LAK predicts that tantalum niobium nitride (Ta₅NbN₃) [Cm] (+1% biaxial strain parallel to (001)) has a theoretical band gap of 0.00 eV.
Experimentally, AuMn (phase not stated) has a band gap of 0 eV (metallic, no gap). BLYP gives AuMn [Pm-3m] (remark: not the ground state) a theoretical band gap of 0.00 eV.
LAK gives strontium hafnium iron oxide (Sr₂HfFeO₆) [Fm3̄m] a theoretical band gap of 0.00 eV.
HSE06@PBE gives smithsonite (ZnCO₃) [R3̄c] a theoretical band gap of 5.87 eV.
HSE06@PBE gives a two-dimensional (2D) nanosheet of cadmium tin oxide (CdSn₃O₄) a theoretical band gap of 2.27 eV.
GLLB-SC gives Cs2PtBr6 [Fm-3m] (on the lattice of Cs2PtI6) a theoretical band gap of 3.05 eV.
HSE06 gives PbZnSe2 [P3m1] a theoretical band gap of 1.13 eV.
PBE gives Cd₆S₅Se [P3m1] a theoretical band gap of 0.70 eV.
In experiments on ZnTe (F-43m), the band gap is 2.26 eV (298 K). PBE0@PBE gives zinc telluride (ZnTe) [F4̄3m] a theoretical band gap of 2.64 eV.
HSE06 gives Al₂PCl₂Br [P2/m] a theoretical band gap of 2.72 eV.
rSCAN gives tungsten chromium nitride (WCrN) [P4/nmm] (+1% axial strain in the [110] direction) a theoretical band gap of 0.00 eV.
HSE06@PBE gives Si5GeN8 [Pm] (+4.5% biaxial strain in the (001) plane) a theoretical band gap of 4.56 eV.